Calculated properties

* CuPt-type GaAs0.5Sb0.5, (11-20)-oriented surface, 8.5 Å film: RPBE ionization energy 4.65 eV
* PbSiGe2 (No. 31), Bi(Pb), 25% Bi: r2SCAN DOS within ~0.4 eV of EF 0.199 states/eV per atom
* InGaO2, sheet: PBEsol (remark: doubtful) WF 4.52 eV
* Ti3SeS2 (Cm), (010) surface, 8.2 Å film: PBEsol DOS within ~0.2 eV of EF 0.837 states/eV per atom
* WTaS3Se (No. 156), Bi(Se) (next to 3 W), 1 in 6: r2SCAN+D3(BJ) unit-cell parameter a 3.280 angstrom, c-axis length 25.06 angstrom, average of the 3 shortest interatomic distances from the doping site 2.916 angstrom, atomic volume change ΔΩ/Ω0 0.928 %
* Cd3SSeTe (No. 156), (11-20)-oriented surface, 8.8 Å film: PBEsol+D3(BJ) ionization energy 5.64 eV
* AlOs2W (No. 225), Ge(Al), 1 in 8: PBE (remark: doubtful) DOS within ~0.4 eV of EF 0.599 states/eV per atom
* Al2Ga3As4Sb (No. 44), (010)-oriented surface, 4.1 Å film: PBE ionization energy 4.93 eV
* Zr2N2O, (001) thin film, about 8 Å thick (on the ordered crystal's own axes), with Se for the outermost O: PBEsol DOS within ~0.2 eV of EF 0.099 states/eV per atom
* TaMo2 (Fmmm), (100) surface, 4.8 Å film: MACE-MPA-0 (machine-learned potential) γ_surf 3.29 J/m²
* AlGaNAs (No. 156), neutral Li(i), 32-atom cell: PBE+D2 DOS within ~0.4 eV of EF 0.116 states/eV per atom
* TaGaO4 (No. 141), (110)-oriented surface, 4.5 Å film: PBEsol electron affinity (EA) 5.48 eV